- CN [F4̄3m]: TPSS (remark: doubtful: it includes the strain energy of another functional's geometry) total-energy difference E − E_Pnnm 1999 meV atom⁻¹
- GaS [Pnnm], started as P21/c: PBEsol total-energy difference E − E_Pnnm -0.010 meV atom⁻¹